We ran MACE-MPA-0 (machine-learned potential) on Fe3PbSb2 (P-6m2, hexagonal) and found that its isotropic shear modulus μ (Hill approximation) is 32.26 GPa, its Young's modulus E in the Hill approximation is 84.01 GPa, its elastic constant C11 is 141.7 GPa, its elastic constant C12 is 71.75 GPa, its elastic constant C13 is 34.64 GPa and its elastic constant C33 is 96.36 GPa.